HSE03 run on δ-WN in P-6m2, +4.5% shear, axes [0001] and [1-100] finished: theoretical bandgap = 0.0 eV
DFT-LDA run on potassium gadolinium telluride KGdTe₂ in R-3m finished: maximum spin magnetic moment on a single atom = 6.902 Bohr magnetons
GGA-PBEsol run on Hg₄ZnSeTe₄ in I-4m2, +2% (001) biaxial strain finished: volume per atom = 32 Å^3/atom
GGA-PBEsol run on In2Si5 in R-3m finished: volume per atom = 19 Å^3/atom
r²SCAN run on In-Ga compound InGa₂ in I4/mmm finished: single-crystal elastic constant C44 = 4.19 GPa
r²SCAN run on yttrium ruthenium zinc carbide Y₂RuZnC in P4/mmm, -2% (100) biaxial strain finished: DOS within ~0.2 eV of E_F = 0.272 states/eV per atom, strain energy per atom = 17.43 meV atom⁻¹, avg. in-plane stress (+ = tension) = -7.685 GPa
r²SCAN+D3(BJ) run on TiW₂S₂Se₄ in P3m1 finished: DOS within ~0.2 eV of E_F = 0.269 states/eV per atom
MACE-MPA-0 (machine-learned potential) run on magnesium vanadium gallium oxide MgVGaO₄ in Imma finished: shear modulus (VRH average) = 79.31 GPa, Young's modulus E in the Hill approximation = 206.7 GPa, Poisson's ratio from the Hill-averaged bulk and shear moduli = 0.303, longitudinal sound speed in the polycrystalline material = 7.808 km/s, transverse wave speed c_T in a polycrystalline solid = 4.149 km/s, Debye temperature from elastic constants = 625.2 K
HSE run on cobalt iridium hafnium silicide CoIrHf₃Si₄ in Cm finished: volume per atom = 16 Å^3/atom
BLYP run on ZrTaCSn in P3m1, ordering with P3m1 symmetry, 17% of pairs unlike (remark: doubtful: it includes the strain energy of another functional's geometry) finished: ΔE relative to the P-3m1 configuration = 9.020 meV atom⁻¹
r²SCAN run on Hg3Zn5S6Se2 in P3m1 (remark: doubtful: the gap is so narrow that the bands may be inverted) finished: directional harmonic mean hole mass ⟨1/m_h*⟩⁻¹ = 0.282 m₀
HSE06+D3(BJ) run on C4H9PO4S in Pc, +2% uniaxial strain along [001] finished: theoretical bandgap = 5.4 eV